HfTi2S6 (R-3) by optB88-vdW -> volume per atom 20.5 Å^3/atom
NbVPd8 (Cmmm, no. 65) by PET-OMat-S (machine-learned potential) -> volume per atom 15.4 Å^3/atom
Co3PtGeSi3 (R3), on the lattice of Co3NiGeSi3 by GGA-PBEsol (remark: without LO-TO splitting) -> highest-frequency Γ mode without LO–TO splitting 437 1/cm
Ag3Sn (P63/mmc, no. 194) by HSE06 hybrid DFT -> average DOS within approximately ±0.2 eV of the Fermi level 0.221 states/eV per atom
ordered InGaS2.5Se0.5 (C2, no. 5), [100] axis strained uniaxially by -4.5% by HSE06 hybrid DFT -> largest In–ligand distance in the first coordination shell 2.875 Å, average transverse strain 1.685 %
Hf5Cr (P4/mmm, no. 123) by r2SCAN+rVV10 -> computed Eg 0.00 eV
PbCaF4 (P4/mmm, no. 123) by SCAN+rVV10 -> formation energy -3.39 eV per atom
ZnTlAlSe3Te (P1, no. 1), ε_biax = -1.5% in the (001) plane by HSE06 hybrid DFT -> lowest zone-center optical phonon frequency (negative if imaginary) 57.33 1/cm
Cs4Li4PoTe3 (I4mm) by vdW-DF-C09 -> formation energy -1.19 eV per atom
TiAuZn2 (Fm-3m, no. 225) by HSE06 hybrid DFT -> formation energy -0.18 eV per atom
AgAl (P2/m, no. 10) by LDA (VWN) -> average DOS within approximately ±0.2 eV of the Fermi level 0.343 states/eV per atom
ordered CsNa0.5Li0.5MnTe2 (C222, no. 21) by r2SCAN meta-GGA (remark: not the ground state) -> formation energy -1.05 eV per atom
Hf4Pt4ZnHg3 (P-1) by r2SCAN meta-GGA (remark: doubtful: the cell and its end members may not have kept one structure) -> E_mix (ref. HfPtZn and HfPtHg, both Cmcm) 3.785 meV per atom
TiHg (Pmma, no. 51) by r2SCAN meta-GGA -> density 11.08 g/cc, mean nearest-neighbour (NN) spacing 2.917 Å, lattice parameter a 4.735 Å, cell parameter along the b axis 3.090 Å, c 5.090 Å, mean Hg-site bond distance (CN = 12) 2.982 Å
Ba2MgIn3 (Cm) by PET-MAD-S 1.6 (machine-learned potential) -> bulk modulus K 31 GPa
BiSbIn2O6 (Pmn21, no. 31) by r2SCAN+D4 -> ⟨ε∞⟩ 5.537, n∞ (orientational average) 2.353